When the orthorhombic Ag₂GeTe₃(101) surface (#44) (slab: large) is calculated with r²SCAN, the adsorption energy of H by r2SCAN is -0.46 eV, the adsorption energy of CH3 by r2SCAN is -0.14 eV and the adsorption energy of H less that of CH3 by r2SCAN is -0.32 eV.